| Compound | Space group | Case | Method | Strain energy [meV/atom] | Uniaxial normal stress (compression negative) [GPa] |
|---|---|---|---|---|---|
| lithium iodide | Fm-3m | uniaxially strained by -2% along [001] | PBE+SOC | 0.941 | -0.571 |